Computed values

Hg2Mg4S2Te3Se (space group Cm) was studied in LDA, where its calculated smallest direct gap equals 0.352 eV.

Within LDA, Sc6Zn4CdSi (space group Cmmm) (remark: doubtful: it includes the strain energy of another functional's geometry) is found to have a formation energy of -0.43 eV per atom.

Au₆MnHf (space group C2/m, monoclinic) (uniaxial strain ε = +2.4% along [010]) was studied in PBEsol, where its net magnetic moment equals 0.53 μB per atom.

Within HSE06, FeLaSe₃ (space group Pnma, orthorhombic) (magnetic ordering: ferromagnetic) is found to have a largest spin moment on one atom of 3.762 μB.

Within PBEsol, SeO₃ (space group R3̄c, rhombohedral) is found to have an elastic constant C44 of 190.3 GPa, a Poisson's ratio (Hill average) of 0.125, a longitudinal speed of sound in a polycrystal of 7.312 km/s, a transverse speed of sound in a polycrystal of 4.787 km/s and an elastic Debye temperature of 731.2 K.

GeCO4 (space group I-4) was studied in MACE-MPA-0 (machine-learned potential), where its shear modulus (Hill average) equals 26.98 GPa, its Young's modulus (Hill average) equals 67.55 GPa, its elastic constant C11 equals 102.6 GPa, its elastic constant C12 equals -5.64 GPa, its elastic constant C13 equals 38.01 GPa and its elastic constant C33 equals 62.22 GPa.

Within PBEsol, Ti3TaAl2C2 (space group P3m1) (+1.5% biaxial strain in the (10-10) plane, other dimensions held) is found to have a density of states within about 0.2 eV of the Fermi level of 0.376 states/eV per atom, an energy relative to the unstrained cell of 7.214 meV/atom and a mean in-plane stress, positive in tension of 5.520 GPa.

CuCoPt₄Ru₂ (space group C222, orthorhombic) was studied in MACE-MPA-0 (machine-learned potential), where its lowest optical phonon at the zone centre (negative if imaginary) equals 71.15 cm⁻¹.

Within SevenNet-l3i5 (machine-learned potential), Pt₄CoFe₅ (space group Cmmm, orthorhombic) (remark: without LO-TO splitting) is found to have a highest zone-center phonon frequency of 255 cm⁻¹.

KInI3 (space group R3) was studied in PET-MAD-S 1.6+D3(BJ) (machine-learned potential), where its lowest optical phonon at the zone centre (negative if imaginary) equals 27.50 cm⁻¹.

Within PBEsol, CrFrTe₂ (space group R3̄m, rhombohedral) (at the lattice parameters of FrCrSe₂) is found to have a bulk modulus of 83 GPa.

Within r²SCAN, an atomically thin sheet of InS (remark: without LO-TO splitting) is found to have a highest zone-center phonon frequency of 292 cm⁻¹.

Within LDA, TaSrBr₇ (space group P2₁/m, monoclinic) (remark: doubtful) is found to have a mean electron effective mass of 2.70 electron masses.

Sn₂SiGe₂ (space group R3m, rhombohedral) was studied in HSE06 (remark: doubtful), where its calculated band gap equals 0.32 eV.

Within HSE06, TaCsN₂O₈ (space group C2/m, monoclinic) is found to have a calculated smallest direct gap of 3.622 eV and a median energy of the optical transitions of 10.61 eV.

Al₇N₂P₃As₂ (space group R3m, rhombohedral) was studied in PET-OMAD-S (machine-learned potential) (remark: without LO-TO splitting), where its highest zone-center phonon frequency equals 693 cm⁻¹.

Within PBEsol+DMFT, full-Heusler Co₂MnGe is found to have a largest lasting moment of a d shell in the paramagnet of 3.368 μB and a largest instantaneous moment of a d shell of 3.555 μB.

Within HSE06, BiAgRbCs (space group P2₁/m, monoclinic) is found to have a shortest distance from Bi to another atom of 2.791 Å.

InAl3NAs3 (space group P3m1) was studied in r²SCAN, where its formation energy equals -0.34 eV per atom.

FeHf₂Si₂ (space group C2/m, monoclinic) was studied in PET-OMat-S (machine-learned potential) (remark: without LO-TO splitting), where its highest zone-center phonon frequency equals 451 cm⁻¹.

C₉H₅N (space group P1̄, triclinic) (under an applied pressure of 1.5 GPa) was studied in AK13 (remark: doubtful), where its hole mass (harmonic mean over directions) equals 4.642 m_e.

Hf2Pt3Cu3 (space group Pmmm) (at 1.5 GPa) was studied in r²SCAN, where its volume equals 15.1 Å³ per atom.

Within HSE06, ZnCd3STe3 (space group P3m1) is found to have a calculated smallest direct gap of 0.889 eV.

RuBaN₃ (space group Cmcm, orthorhombic) was studied in HSE06 (remark: doubtful: it includes the strain energy of another functional's geometry), where its formation energy equals -0.19 eV per atom.